We ran r²SCAN on r²SCAN+rVV10 geometries on a surface Rh atom (bonded to 9 Rh, and to I of the adsorbate; level with the adsorbate-free surface's top heavy atom; one of 9 alike) beside reacted SiI4 (split into ISi (on Rh) and 3 × I (on Rh)) on uncovered (111) face of rhodium (coverage 1.01 × 10¹⁴ cm⁻²) (remark: other products may be lower) and found that its Bader charge on Rh in the ground state is 0.00 e, its Bader charge of Rh with the core hole (hole charge included) is -0.11 e and its range of initial-state Rh 3d5/2 core-level shifts among like atoms (max − min) is 0.06 eV.